Simulation summary

Within r2SCAN, CdSiN₂ (space group I-42d) (pressure: 15 GPa) is found to have a static dielectric constant ε_0 of 10.
ordered Zn₀.₅Hg₀.₅Te (space group P3m1) was studied in PBEsol (remark: doubtful), where its lattice thermal conductivity in the c direction at 300 K equals 1.736 W/m·K.